{"formula": "zinc-blende SiGe", "sg": "F-43m", "case": "Ga on Si's site next to a vacancy of Ge, an ordered alloy, net spin 0 μB at charge +1 and 1 μB at charge 0", "xc": "DD-r2SCAN", "remark": "the same atoms are lower as another defect; such values missed their lab check", "vertical emission energy if radiative (electron capture at charge +1) [eV]": 0.93, "vertical photoionization energy (hole release from charge +1) [eV]": 0.17}
{"formula": "4H-silicon carbide", "case": "complex formed by Ga on the Si site and a H interstitial, at a cubic (k) Si lattice site, total spin moment 1 μB in the -1 charge state and 0 μB in the -2 charge state", "xc": "HSE06", "remark": "one charge is never the lowest (negative U); the pair isn't bound at some charges; such energies were too low in their lab check", "vertical emission energy if radiative (electron capture at charge -1) [eV]": 0.71, "vertical photoionization energy (electron release from charge -2) [eV]": 2.17, "vertical emission energy if radiative (hole capture at charge -2) [eV]": 0.97, "vertical photoionization energy (hole release from charge -1) [eV]": 2.43}
{"formula": "monoclinic zirconia", "case": "C on the O site, 3-fold Zr-coordinated O site, mean distance 2.09 Å, total magnetic moment 1 μB for q = +3 and 2 μB for q = +2", "xc": "HSE06", "remark": "it has rearranged away from the named sites; one charge is never the lowest (negative U); the spin is unsure; the host also self-traps holes; such energies were too low in their lab check", "vertical emission energy if radiative (hole capture at charge +2) [eV]": 1.02}
{"formula": "A-lanthanum oxide", "case": "Co on the La site, total magnetic moment 5 μB for q = +1 and 4 μB for q = 0", "xc": "HSE06", "remark": "such energies were too low in their lab check", "vertical emission energy if radiative (electron capture at charge +1) [eV]": 3.12}
{"formula": "cubic yttrium oxide", "sg": "Ia-3", "case": "Sb on the Y site, 6-fold O-coordinated Y site, mean distance 2.28 Å, total magnetic moment 0 μB for q = +2 and 1 μB for q = +1", "xc": "r2SCAN", "remark": "one charge is never the lowest (negative U); the host also self-traps holes; such energies were too low in their lab check", "vertical emission energy if radiative (hole capture at charge +1) [eV]": 1.29, "vertical photoionization energy (hole release from charge +2) [eV]": 4.00}
{"formula": "anatase TiO2", "sg": "I41/amd", "case": "Y on Ti's site, net spin 1 μB at charge 0 and 0 μB at charge -1", "xc": "r2SCAN", "remark": "the same atoms are lower as another defect; such energies were too low in their lab check", "vertical emission energy if radiative (electron capture at charge 0) [eV]": 0.97}
{"formula": "c-indium oxide", "case": "Te on the O site, total magnetic moment 1 μB for q = +5 and 0 μB for q = +4", "xc": "DD-r2SCAN", "remark": "one charge is never the lowest (negative U); it has rearranged away from the named sites; an unsure charge correction; such values missed their lab check", "vertical emission energy if radiative (electron capture at charge +5) [eV]": 1.53, "vertical photoionization energy (electron release from charge +4) [eV]": 3.44}
{"formula": "silicon", "case": "complex formed by a substitutional Te impurity and a substitutional Te impurity, total magnetic moment 1 μB for q = +1 and 0 μB for q = 0", "xc": "HSE06", "remark": "depends on the cell's size; such energies were too low in their lab check", "vertical emission energy if radiative (electron capture at charge +1) [eV]": 0.07, "vertical photoionization energy (electron release from charge 0) [eV]": 0.10, "vertical emission energy if radiative (hole capture at charge 0) [eV]": 1.04, "vertical photoionization energy (hole release from charge +1) [eV]": 1.07}
{"formula": "monoclinic hafnium oxide", "case": "complex formed by Sn on the Hf site and a Li interstitial, total magnetic moment 0 μB for q = +1 and 1 μB for q = 0", "xc": "r2SCAN", "remark": "one charge is never the lowest (negative U); the host also self-traps holes; such energies were too low in their lab check", "vertical emission energy if radiative (hole capture at charge 0) [eV]": 2.51}
{"formula": "cubic carbon", "sg": "Fd-3m", "case": "substitutional Zn impurity, total magnetic moment 3 μB for q = +1 and 2 μB for q = 0", "xc": "HISS", "remark": "the spin is unsure; such values missed their lab check", "vertical emission energy if radiative (electron capture at charge +1) [eV]": 4.59, "vertical photoionization energy (electron release from charge 0) [eV]": 5.00, "vertical emission energy if radiative (hole capture at charge 0) [eV]": 1.02, "vertical photoionization energy (hole release from charge +1) [eV]": 1.43}
{"formula": "MgO", "sg": "Fm-3m", "case": "C on O's site, net spin 1 μB at charge +5 and 0 μB at charge +4", "xc": "DD-r2SCAN", "remark": "it has rearranged away from the named sites; one charge is never the lowest (negative U); an unsure charge correction; such values missed their lab check", "vertical emission energy if radiative (electron capture at charge +5) [eV]": 5.60, "vertical photoionization energy (hole release from charge +5) [eV]": 3.02}
{"formula": "beta-gallium oxide", "sg": "C2/m", "case": "complex formed by Li on the Ga site and the O vacancy, Ga site with 4 O neighbours at a mean 1.84 Å and O site with 3 Ga neighbours at a mean 1.91 Å, magnetic moment 2 μ_B at q = +2 and 1 μ_B at q = +1", "xc": "HSE06", "remark": "such energies were too low in their lab check", "vertical emission energy if radiative (electron capture at charge +2) [eV]": 2.32}
{"formula": "c-boron arsenide", "case": "Ti on the B site, total magnetic moment 1 μB for q = 0 and 2 μB for q = -1", "xc": "DD-r2SCAN", "remark": "such values missed their lab check", "vertical emission energy if radiative (electron capture at charge 0) [eV]": 0.53, "vertical photoionization energy (electron release from charge -1) [eV]": 0.59, "vertical emission energy if radiative (hole capture at charge -1) [eV]": 1.29, "vertical photoionization energy (hole release from charge 0) [eV]": 1.35}
{"formula": "alpha-alumina", "case": "complex formed by Ga on the Al site and the O vacancy, spin magnetic moments of 0 and 1 μB in charge states +2 and +1, respectively, metastable in charge state +1", "xc": "HISS", "remark": "one charge is never the lowest (negative U); such values missed their lab check", "vertical emission energy if radiative (electron capture at charge +2) [eV]": 3.65, "vertical photoionization energy (electron release from charge +1) [eV]": 6.86, "vertical emission energy if radiative (hole capture at charge +1) [eV]": 2.58, "vertical photoionization energy (hole release from charge +2) [eV]": 5.80}
{"formula": "β-Si3N4", "sg": "P63/m", "case": "C on Si's site next to a vacancy of N, on the N site with 3 Si neighbours at a mean 1.73 Å, net spin 1 μB at charge +2 and 0 μB at charge +1", "xc": "HISS", "remark": "one charge is never the lowest (negative U); such values missed their lab check", "vertical emission energy if radiative (electron capture at charge +2) [eV]": 3.83, "vertical photoionization energy (hole release from charge +2) [eV]": 2.80}
{"formula": "sphalerite (zinc sulfide)", "case": "Zn vacancy, total magnetic moment 1 μB for q = +1 and 0 μB for q = 0", "xc": "HSE06", "remark": "such energies were too low in their lab check", "vertical emission energy if radiative (electron capture at charge +1) [eV]": 2.76, "vertical photoionization energy (hole release from charge +1) [eV]": 0.61}
{"formula": "α-quartz silica", "sg": "P3_221", "case": "complex formed by C on the O site and a K interstitial, spin magnetic moments of 2 and 1 μB in charge states +1 and 0, respectively, metastable in charge state +1", "xc": "HSE06", "remark": "a lower electronic state was found; such energies were too low in their lab check", "vertical emission energy if radiative (electron capture at charge +1) [eV]": 4.23, "vertical photoionization energy (electron release from charge 0) [eV]": 7.59, "vertical emission energy if radiative (hole capture at charge 0) [eV]": 0.24, "vertical photoionization energy (hole release from charge +1) [eV]": 3.59}
{"formula": "bromellite (beryllium oxide)", "case": "Li on the Be site, total magnetic moment 1 μB for q = 0 and 0 μB for q = -1", "xc": "DD-r2SCAN", "remark": "such values missed their lab check", "vertical emission energy if radiative (electron capture at charge 0) [eV]": 7.92, "vertical photoionization energy (electron release from charge -1) [eV]": 11.14, "vertical emission energy if radiative (hole capture at charge -1) [eV]": 0.58, "vertical photoionization energy (hole release from charge 0) [eV]": 3.79}
{"formula": "diamond-cubic Ge", "sg": "Fd-3m", "case": "As on Ge's site next to a vacancy of Ge, net spin 1 μB at charge -2 and 0 μB at charge -3", "xc": "DD-r2SCAN", "remark": "less sure for a partly filled level; depends on the cell's size; such values missed their lab check", "vertical emission energy if radiative (electron capture at charge -2) [eV]": 0.07, "vertical photoionization energy (electron release from charge -3) [eV]": 0.17, "vertical emission energy if radiative (hole capture at charge -3) [eV]": 0.54, "vertical photoionization energy (hole release from charge -2) [eV]": 0.63}
{"formula": "CaF2", "sg": "Fm-3m", "case": "interstitial F, net spin 1 μB at charge 0 and 0 μB at charge -1", "xc": "r2SCAN", "remark": "such energies were too low in their lab check", "vertical emission energy if radiative (electron capture at charge 0) [eV]": 4.71, "vertical photoionization energy (hole release from charge 0) [eV]": 3.32}
{"formula": "zircon-type hafnium silicate", "case": "Si on the Hf site, total magnetic moment 1 μB for q = -1 and 0 μB for q = -2", "xc": "DD-r2SCAN", "remark": "such values missed their lab check", "vertical emission energy if radiative (electron capture at charge -1) [eV]": 0.59, "vertical photoionization energy (electron release from charge -2) [eV]": 3.82, "vertical emission energy if radiative (hole capture at charge -2) [eV]": 4.76, "vertical photoionization energy (hole release from charge -1) [eV]": 8.00}
{"formula": "monoclinic IGZO", "sg": "P2/m", "case": "complex formed by Li on the Zn site and N on the O site, ordered-cation cell, O site, neighbours 2 Ga + 2 Zn, d_avg = 2.03 Å, M = 2 μB (q = +2), M = 1 μB (q = +1), metastable at q = +2", "xc": "r2SCAN", "remark": "one charge is never the lowest (negative U); one charge would lose its carrier to a band; such energies were too low in their lab check", "vertical emission energy if radiative (electron capture at charge +2) [eV]": 0.50, "vertical photoionization energy (hole release from charge +2) [eV]": 1.29}
{"formula": "wurtzite GaN", "sg": "P63mc", "case": "Ca on Ga's site next to Si on Ga's site, net spin 1 μB at charge +1 and 0 μB at charge 0", "xc": "HSE06", "remark": "such energies were too low in their lab check", "vertical emission energy if radiative (electron capture at charge +1) [eV]": 2.35, "vertical photoionization energy (hole release from charge +1) [eV]": 0.86}
{"formula": "gallium arsenide", "case": "Nb on the Ga site, total magnetic moment 1 μB for q = +1 and 2 μB for q = 0", "xc": "HISS", "remark": "such values missed their lab check", "vertical emission energy if radiative (electron capture at charge +1) [eV]": 1.34, "vertical photoionization energy (electron release from charge 0) [eV]": 1.58, "vertical emission energy if radiative (hole capture at charge 0) [eV]": 0.14, "vertical photoionization energy (hole release from charge +1) [eV]": 0.38}